We ran TASK on r2SCAN geometries on GaAs (F-43m) with S on 3.7% of the As sites (8.1×10²⁰ cm⁻³) (periodic array of neutral dopants, at the undoped r2SCAN lattice, no spin-orbit coupling) (remark: the same calculation in HSE06 missed its lab check) and found that its calculated change in the band gap (undoped host with as many electrons in jellium) is -0.015 eV.
We ran LAK on r2SCAN geometries on ZnO (P63mc) with Mo on 2.78% of the Zn sites (1.2×10²¹ cm⁻³) (periodic array of neutral dopants, at the undoped r2SCAN lattice, site symmetry 3m, no spin-orbit coupling) (remark: the same calculation in HSE06 missed its lab check) and found that its calculated change in the band gap (undoped host with as many electrons in jellium) is -0.022 eV, its rise of the absorption edge (undoped host with as many electrons in jellium) is 1.842 eV, its optical effective mass (undoped host with as many electrons in jellium) is 0.561 m_e and its unscreened plasma energy (undoped host with as many electrons in jellium) is 2.41 eV.
We ran TASK on r2SCAN geometries on InGaZnO4 (R3m) with Al on 25% of the Zn sites (3.1×10²¹ cm⁻³) (crystal with Ga and Zn in separate layers, periodic array of neutral dopants, at the undoped r2SCAN lattice, no spin-orbit coupling) (remark: the same calculation in HSE06 missed its lab check) and found that its calculated change in the band gap (undoped host with as many electrons in jellium) is -0.074 eV, its rise of the absorption edge (undoped host with as many electrons in jellium) is 1.866 eV, its optical effective mass (undoped host with as many electrons in jellium) is 0.649 m_e and its unscreened plasma energy (undoped host with as many electrons in jellium) is 2.55 eV.
When P6_3mc ZnO with a substitutional Ta_Zn concentration of 8.8×10²⁰ cm⁻³ (2.08% of Zn sites) (periodic array of neutral dopants, at the undoped r2SCAN lattice, site symmetry 3m, no spin-orbit coupling) is calculated with TASK on r2SCAN geometries (remark: the same calculation in HSE06 missed its lab check), the calculated change in the band gap (undoped host with as many electrons in jellium) is -0.045 eV, the rise of the absorption edge (undoped host with as many electrons in jellium) is 1.059 eV, the optical effective mass (undoped host with as many electrons in jellium) is 0.431 m_e and the unscreened plasma energy (undoped host with as many electrons in jellium) is 1.68 eV.
We ran TASK on r2SCAN geometries on Si (Fd-3m) with Sb on 0.463% of the Si sites (2.3×10²⁰ cm⁻³) (periodic array of neutral dopants, at the undoped r2SCAN lattice, no spin-orbit coupling) (remark: the same calculation in HSE06 missed its lab check) and found that its calculated change in the band gap (undoped host with as many electrons in jellium) is -0.005 eV, its optical effective mass (undoped host with as many electrons in jellium) is 0.294 m_e and its unscreened plasma energy (undoped host with as many electrons in jellium) is 1.04 eV.
We ran LAK on r2SCAN geometries on Si3Ge (P-4m2) with B on 12.5% of the Ge sites (1.5×10²¹ cm⁻³) (ordered alloy, periodic array of neutral dopants, at the undoped r2SCAN lattice, no spin-orbit coupling) (remark: the same calculation in HSE06 missed its lab check) and found that its calculated change in the band gap (undoped host with as many holes in jellium) is 0.030 eV, its optical effective mass (undoped host with as many holes in jellium) is 0.391 m_e and its unscreened plasma energy (undoped host with as many holes in jellium) is 2.31 eV.
When GaN (P63mc) with Sn on 6.25% of the Ga sites (2.7×10²¹ cm⁻³) (periodic array of neutral dopants, at the undoped r2SCAN lattice, no spin-orbit coupling) is calculated with TASK on r2SCAN geometries (remark: the same calculation in HSE06 missed its lab check), the calculated change in the band gap (undoped host with as many electrons in jellium) is -0.101 eV, the rise of the absorption edge (undoped host with as many electrons in jellium) is 2.148 eV, the optical effective mass (undoped host with as many electrons in jellium) is 0.601 m_e and the unscreened plasma energy (undoped host with as many electrons in jellium) is 2.51 eV.
We ran TASK on r2SCAN geometries on In-site-doped InAs (F-43m) with 2.8×10²⁰ Si atoms per cm³ (1.56% of that sublattice) (periodic array of neutral dopants, at the undoped r2SCAN+rVV10 lattice, no spin-orbit coupling) (remark: the same calculation in HSE06 missed its lab check) and found that its calculated change in the band gap (undoped host with as many electrons in jellium) is -0.011 eV.